We ran HSE06@PBE on the (10-10) surface of MgZnSe2 [P63mc] (7.2 Å film) and found that its electron affinity χ is 3.81 eV.
When rhombohedral cadmium silicon arsenide (11-20) [R3m] (4.2 Å thick) is calculated with LDA, the electron affinity χ is 4.46 eV. Experimentally, CdSiAs2 (chalcopyrite, I-42d) has an electron affinity of 3.85 eV.
When monoclinic AlBN2 (0 1 0) [Cm] (4.1 Å thick) is calculated with GGA-PBEsol, the electron affinity χ is 3.64 eV.
When the (11-20) surface of HgZnTe2 [R3m] (8.9 Å film) is calculated with r²SCAN, the electron affinity χ is 3.90 eV.
We ran RPBE on w-indium nitride (10-10) (12.4 Å thick) and found that its electron affinity χ is 4.54 eV. As measured, InN (P63mc) has an electron affinity of 5.8 eV (approximate).
When the (0001) surface of InCu3O2 [R-3m] (6.5 Å film) is calculated with r²SCAN, the electron affinity χ is 3.76 eV.
We ran HSE06@PBE on 4H-silicon carbide (10-10) [P63mc] (H-passivated thin film, t = 8.0 Å) and found that its electron affinity χ is 1.86 eV.
We ran GGA-PBEsol on CuPt-ordered InAlP2 (11-20) (8.0 Å thick) and found that its electron affinity χ is 4.18 eV.